4H-SiC, substitutional P impurity at the Si site next to a substitutional vanadium impurity at the Si site, minimum-energy configuration at every charge state / DFT-r2SCAN (remark: the pair may not be bound; not checked against measurements) / (+2/+1) defect level above the top of the valence band: 0.46 eV / dε(+2/+1)/dP, referenced to the VBM: 8 meV/GPa / pressure coefficient of the depth of the (+2/+1) charge transition level below the conduction band edge: -6 meV/GPa